DFT results

crystal, case, theory, remark, result
"Cl-covered Si(001)-2×1, strained by +1.5% in its plane", "reaction SiH4(g) + Cl* → H* + SiH3Cl(g) (exchange with a surface group; the two bonds swap partners) at a surface Si atom, 2.44 nm² cell", transition-state theory on RPBE//r2SCAN+rVV10, not checked against measurements, log10 of the reaction rate per free site in s⁻¹ from the gas at 1 Torr and 400 °C -13.1; log10 of the reaction rate per free site in s⁻¹ from the gas at 1 Torr and 600 °C -9.3; log10 of the reaction rate per free site in s⁻¹ from the gas at 1 Torr and 800 °C -6.9; log10 of the reaction rate per free site in s⁻¹ from the gas at 1 Torr and 1000 °C -5.3
clean Si(001)-(2×1), "reaction NH3(g) → NH2* + H* (dissociative adsorption; NH2 goes to the Si atom and H to the Ge atom) at neighbouring atoms of two dimers in one row (bare Si and bare Ge), cell cross-section 2.36 nm² parallel to the surface", transition-state theory on rev-vdW-DF2//r2SCAN+rVV10, "r2SCAN+rVV10 missed its lab check on barriers; a state with two lone dangling bonds may have a lower, spin-polarized form", log10 of the reaction rate per free site in s⁻¹ from the gas at 1 Torr and 600 °C 4.4; log10 of the reaction rate per free site in s⁻¹ from the gas at 1 Torr and 800 °C 4.0; log10 of the reaction rate per free site in s⁻¹ from the gas at 1 Torr and 1000 °C 3.7
amorphous SiO2 with a surface OH density of 4.1 nm⁻², "reaction O-H* + SiH2Me2 → O-SiHMe2* + H2 (first ligand exchange), calculated in a cell of 1.45 square nanometers", transition-state theory on rev-vdW-DF2//r2SCAN+rVV10, r2SCAN+rVV10 missed its lab check on barriers; one patch of a glass that a learned potential made, "log10 of the reaction rate per free site (s⁻¹) from the gas phase at 1 Torr and 100 °C -9.5; log10 of the reaction rate per free site (s⁻¹) from the gas phase at 1 Torr and 200 °C -7.2; log10 of the reaction rate per free site (s⁻¹) from the gas phase at 1 Torr and 300 °C -5.7; log10 of the reaction rate per free site (s⁻¹) from the gas phase at 1 Torr and 400 °C -4.6; log10 k for the surface reaction of the adsorbed reactant (k in s⁻¹, 100 °C) -6.1; log10 k for the surface reaction of the adsorbed reactant (k in s⁻¹, 200 °C) -2.3"